DFT results

We ran r2SCAN with HSE06 band edges on a substitutional N impurity at the O site in HfZrO4 (space group P21, #4) (ordered alloy, substitution at a 2a site surrounded by 2 zirconium, 1 hafnium and 1 oxygen atoms on average 2.21 Å away, grown to best favour this substitution, with nitrogen and oxygen chemical potentials of -1.03 and -4.13 eV referenced to the pure elements) (remark: not checked against measurements) and found that its defect formation energy E^f for a mid-gap Fermi level is 1.56 eV.
When a substitutional Gd impurity at the Si site in 4H-SiC (site 2a, first shell 4 × C at 1.88 Å on average, μi = μi(elemental)) is calculated with rev-vdW-DF2 with HSE06 band edges (remark: not converged with the cell's size; the guest's 4f shell is frozen; not checked against measurements), the defect formation energy E^f for a mid-gap Fermi level is 4.01 eV and the energetically most favorable charge state, Fermi level halfway between VBM and CBM is -1 e.